compound  space group  theory  volume per atom [Å^3/atom]
HfZr2Cr  Pmmm, no. 47  DFT (PBEsol)  19.2